α-cristobalite SiO2(101) with 4.9 Si-H per nm², aniline adsorbed, 1.63 nm² cell by r2SCAN+rVV10 -> change in surface dipole moment per simulation cell upon adsorption (positive when its positive end faces outward) -0.16 e Å, zero-point energy correction to the adsorption energy 0.03 eV, entropy of adsorption in the harmonic approximation at 250 °C and 1 bar -161 J/(mol K)
amorphous Si₃N₄ surface with 4.3 NH₂ nm⁻² and 4.3 NH nm⁻², bis(ethylbenzene)molybdenum adsorbed, surface cell area 1.16 nm² by r2SCAN+rVV10 (remark: crowded by its periodic images; one patch of a glass that a learned potential made; the slab has a lower form) -> change in surface dipole moment per simulation cell upon adsorption (positive when its positive end faces outward) -0.03 e Å, zero-point energy correction to the adsorption energy 0.02 eV, entropy of adsorption in the harmonic approximation at 250 °C and 1 bar -192 J/(mol K)
amorphous Al₂O₃ with 7.2×10¹⁴ OH/cm², methanethiol adsorbed, surface cell area 1.11 nm² by r2SCAN+rVV10 (remark: one patch of a glass that a learned potential made; the slab has a lower form) -> change in surface dipole moment per simulation cell upon adsorption (positive when its positive end faces outward) 0.30 e Å, zero-point energy correction to the adsorption energy 0.06 eV, entropy of adsorption in the harmonic approximation at 250 °C and 1 bar -160 J/(mol K)
clean (100) surface of TiN, Hf(NO3)4 adsorbed, surface cell area 1.16 nm² by r2SCAN+rVV10 (remark: a lower, reacted state exists; the adsorbed molecule has a nearly broken bond) -> change in surface dipole moment per simulation cell upon adsorption (positive when its positive end faces outward) -1.59 e Å, work function change upon adsorption 2.42 eV, zero-point energy correction to the adsorption energy -0.09 eV, entropy of adsorption in the harmonic approximation at 250 °C and 1 bar -259 J/(mol K)